Simulation summary

Calculations on IrLaF₆ [#225] with r2SCAN meta-GGA yield an average electron effective mass of 1.90 m0.
Calculations on SrCCl [#12] with r2SCAN meta-GGA yield an average electron effective mass of 0.96 m0.
Calculations on HfOSe [P213] with r2SCAN meta-GGA yield an average electron effective mass of 1.10 m0.
Calculations on VCrInCl₆ [#149] with r2SCAN+U+rVV10 yield an average electron effective mass of 2.90 m0.
Calculations on V₂MgO₂F₆ [#5] with r2SCAN+U yield an average electron effective mass of 5.70 m0.
Calculations on Rb4CaNp3O12 [Im-3m] with r2SCAN meta-GGA yield an average electron effective mass of 2.90 m0.
Calculations on VTaMg₂O₆ [#146] with r2SCAN+U yield an average electron effective mass of 16.00 m0.
With r2SCAN meta-GGA, we obtain for Sr₆GeO₈ [#225] an average electron effective mass of 0.41 m0.
Calculations on Ca3Al2As4 [C2/c] with r2SCAN meta-GGA yield an average electron effective mass of 0.94 m0.
With r2SCAN+rVV10, we obtain for CdCeCsS₃ [#63] an average electron effective mass of 21.00 m0.
With r2SCAN meta-GGA, we obtain for AlSmSrO₄ [#107] an average electron effective mass of 0.56 m0.
Calculations on PtCaH₂F₈ [#12] with r2SCAN+rVV10 yield an average electron effective mass of 8.70 m0.
With r2SCAN+rVV10, we obtain for Ba₃GeSe₄ [#31] an average electron effective mass of 0.47 m0.
With r2SCAN+U+rVV10, we obtain for Mn₂NiO₆ [#162] an average electron effective mass of 1.70 m0.
With r2SCAN+rVV10, we obtain for tetragonal silver iodide an average electron effective mass of 0.24 m0. When AgI (phase not stated) is measured, the electron mass is 0.53 m_e (weighted average over directions).
Calculations on Ca3Al2(SO4)(OH)2F8·2H2O [C2/c] with r2SCAN meta-GGA yield an average electron effective mass of 0.57 m0.
Calculations on C₁₆H₁₁NO [#2] with r2SCAN+rVV10 yield an average electron effective mass of 2.10 m0.
With r2SCAN+rVV10, we obtain for Au₃As₂F₁₈ [#14] an average electron effective mass of 20.00 m0.
With r2SCAN+rVV10, we obtain for ordered Mg₀.₇₅Cd₀.₂₅Br₂ [#166] an average electron effective mass of 0.40 m0.
Calculations on alpha-lithium boron nitride with r2SCAN meta-GGA yield an average electron effective mass of 0.75 m0.
Calculations on CaHgSiO₄·H₂O [#9] with r2SCAN meta-GGA yield an average electron effective mass of 0.79 m0.
Calculations on skutterudite CoAs3 [Im-3] with r2SCAN meta-GGA yield an average electron effective mass of 1.10 m0.
With r2SCAN+rVV10, we obtain for AuNa₂KS₂ [#58] an average electron effective mass of 0.71 m0.
With r2SCAN+U, we obtain for Na2V(SO4)F3 [P-1] an average electron effective mass of 38.00 m0.